Within HSE06, Rb substituting for Ba (site 2 of 2) in Ba3Zr2TiO9 (P-3m1) (1 in 9) (remark: doubtful) is found to have a net spin magnetic moment per cell of 0.985 Bohr magnetons.